At the optB88-vdW level, SrCaRh2O2 (P-4m2) (1 + 1 superlattice) shows an electronic DOS in a window of about ±0.4 eV centered on the Fermi energy of 0.736 states/eV per atom.